{"compound": "V5Al2C3", "space_group": "R-3m", "system": "neutral C monovacancy (site 2 of 2), 40 atoms per supercell, pure elements as reference", "method": "DFT (r2SCAN)", "defect formation energy [eV]": 1.61}
{"compound": "In4Sn5", "space_group": "I4/mmm", "system": "neutral Sn vacancy (next to 6 In and 6 Sn), 27-atom cell, In-rich", "method": "PET-OMat-S (machine-learned potential)", "defect formation energy [eV]": 0.25}
{"compound": "Ga3Al5P8", "space_group": "Amm2", "system": "neutral P monovacancy (site 6 of 6), 32 atoms per supercell, pure elements as reference", "method": "DFT (r2SCAN)", "defect formation energy [eV]": 4.64}
{"compound": "LaAuBi", "space_group": "P6_3/mmc", "system": "neutral Au monovacancy, 36 atoms per supercell, pure elements as reference", "method": "DFT (r2SCAN)", "defect formation energy [eV]": 0.81}
{"compound": "YZrSe3", "space_group": "P-1", "system": "neutral Zr monovacancy, 30 atoms per supercell, pure elements as reference", "method": "DFT-PBEsol", "defect formation energy [eV]": 2.09}
{"compound": "MgVSiO5", "space_group": "Cc", "system": "neutral Si-on-vanadium antisite defect, 32 atoms per supercell, pure elements as reference", "method": "hybrid DFT (HSE06)", "remark": "doubtful: it includes the strain energy of another functional's geometry", "defect formation energy [eV]": 0.16}
{"compound": "C15 HfMo2", "system": "neutral Hf monovacancy, Hf-rich environment, 24 atoms per supercell", "method": "DFT (r2SCAN)", "defect formation energy [eV]": 5.90}
{"compound": "MnFe6Ga", "space_group": "P-6m2", "system": "neutral Ga-on-Fe antisite (site 2 of 2), 24-atom cell, from the pure elements", "method": "MACE-MPA-0 (machine-learned potential)", "defect formation energy [eV]": -0.30}
{"compound": "In3Se2", "space_group": "Fdd2", "system": "neutral Se interstitial, 30-atom cell, In-rich", "method": "hybrid DFT (HSE06)", "remark": "doubtful: it includes the strain energy of another functional's geometry", "defect formation energy [eV]": 1.18}
{"compound": "TiNb3Co7Cu", "space_group": "Cm", "system": "neutral Co monovacancy (next to 6 Co), 36 atoms per supercell, pure elements as reference", "method": "DFT-PBEsol", "defect formation energy [eV]": 2.35}
{"compound": "Ti7TaC4", "space_group": "R3m", "system": "neutral C monovacancy (next to 6 Ti), 24 atoms per supercell, pure elements as reference", "method": "hybrid DFT (HSE06)", "remark": "doubtful: it includes the strain energy of another functional's geometry", "defect formation energy [eV]": 3.42}
{"compound": "ZrO2", "space_group": "C2/m", "system": "neutral Zr monovacancy (site 2 of 2), O-rich environment, 36 atoms per supercell", "method": "DFT-PBEsol", "remark": "doubtful: two programs disagree under PBEsol", "defect formation energy [eV]": 6.86}
{"compound": "Sn5Ge5Si2", "space_group": "Cm", "system": "neutral Si monovacancy (site 2 of 2), 36 atoms per supercell, pure elements as reference", "method": "DFT (r2SCAN)", "remark": "doubtful: a label or description may not fit the structure that was computed", "defect formation energy [eV]": 1.06}
{"compound": "Mg6RhPt", "space_group": "C2/m", "system": "neutral Rh monovacancy, 32 atoms per supercell, pure elements as reference", "method": "PET-OMat-S (machine-learned potential)", "defect formation energy [eV]": 1.15}
{"compound": "PdNiIn2", "space_group": "Fm-3m", "system": "neutral Pd-on-Ni antisite defect, 32 atoms per supercell, pure elements as reference", "method": "N12", "remark": "doubtful: it includes the strain energy of another functional's geometry", "defect formation energy [eV]": -0.79}
{"compound": "ScZr4Zn5", "space_group": "P4/mmm", "system": "neutral Zn monovacancy (site 3 of 3), 40 atoms per supercell, pure elements as reference", "method": "DFT-PBEsol", "defect formation energy [eV]": 1.79}
{"compound": "CoGeTe", "space_group": "Pbca", "system": "neutral Te vacancy, 24-atom cell, from the pure elements", "method": "WC", "remark": "doubtful: it includes the strain energy of another functional's geometry", "defect formation energy [eV]": 3.14}
{"compound": "AgGaSe2O8", "space_group": "C2/m", "system": "neutral Ga vacancy, 48-atom cell, from the pure elements", "method": "DFT (LDA)", "remark": "doubtful: it includes the strain energy of another functional's geometry", "defect formation energy [eV]": 7.17}
{"compound": "LaScGa2", "space_group": "Fm-3m", "system": "neutral Ga monovacancy, 32 atoms per supercell, pure elements as reference", "method": "hybrid DFT (HSE06)", "remark": "doubtful: it includes the strain energy of another functional's geometry", "defect formation energy [eV]": 1.32}
{"compound": "Rb2KTlBr4", "space_group": "P2/m", "system": "neutral Br monovacancy (next to 2 K, 3 Rb and 1 Tl), 32 atoms per supercell, pure elements as reference", "method": "DFT (r2SCAN)", "defect formation energy [eV]": 4.18}
{"compound": "NbW2MoS8", "space_group": "Pmm2", "system": "neutral W monovacancy (site 1 of 2), 24 atoms per supercell, pure elements as reference", "method": "rSCAN", "remark": "doubtful: it includes the strain energy of another functional's geometry", "defect formation energy [eV]": 6.54}
{"compound": "CdZn2STe2", "space_group": "P3m1", "system": "neutral Zn monovacancy (next to 4 Te), 24 atoms per supercell, pure elements as reference", "method": "r2SCAN+D3(BJ)-ATM", "remark": "doubtful", "defect formation energy [eV]": 2.62}
{"compound": "Zr4O", "space_group": "R-3", "system": "neutral interstitial O, Zr-rich environment, 30 atoms per supercell", "method": "r2SCAN+SOC", "remark": "doubtful: it includes the strain energy of another functional's geometry", "defect formation energy [eV]": 0.36}
{"compound": "CaCu6As2", "space_group": "P4/mmm", "system": "neutral As interstitial, 36-atom cell, from the pure elements", "method": "DFT (r2SCAN)", "defect formation energy [eV]": 1.23}
{"compound": "V2MoMn", "space_group": "P4/mmm", "system": "neutral Mo monovacancy, 32 atoms per supercell, pure elements as reference", "method": "DFT (r2SCAN)", "defect formation energy [eV]": 2.99}
{"compound": "Sc2Ni3Sn2", "space_group": "R3m", "system": "neutral Ni vacancy (11-fold site), 28-atom cell, from the pure elements", "method": "AM05", "remark": "doubtful: it includes the strain energy of another functional's geometry", "defect formation energy [eV]": 0.87}
{"compound": "NaBaZrNbO6", "space_group": "F-43m", "system": "neutral interstitial O, 30 atoms per supercell, pure elements as reference", "method": "SevenNet-l3i5 (machine-learned potential)", "defect formation energy [eV]": 2.96}
{"compound": "HfNiP", "space_group": "Pnma", "system": "neutral Ni-on-P antisite defect, 24 atoms per supercell, pure elements as reference", "method": "DFT (r2SCAN)", "defect formation energy [eV]": 1.85}
{"compound": "Cd6S5Se", "space_group": "Pmmm", "system": "neutral interstitial Cd, 24 atoms per supercell, pure elements as reference", "method": "DFT (r2SCAN)", "defect formation energy [eV]": 2.58}
{"compound": "SrPbTeO6", "space_group": "P312", "system": "neutral interstitial Pb, 27 atoms per supercell, pure elements as reference", "method": "DFT-PBEsol", "defect formation energy [eV]": 0.53}
{"compound": "La2CuZn4Al3", "space_group": "P-4m2", "system": "neutral Zn monovacancy (site 2 of 3), 30 atoms per supercell, pure elements as reference", "method": "DFT (r2SCAN)", "defect formation energy [eV]": 1.38}
{"compound": "Pd4Au3Al", "space_group": "I4/mmm", "system": "neutral Al-on-Au antisite (next to 4 Al and 8 Pd), 32-atom cell, from the pure elements", "method": "DFT (r2SCAN)", "defect formation energy [eV]": -2.22}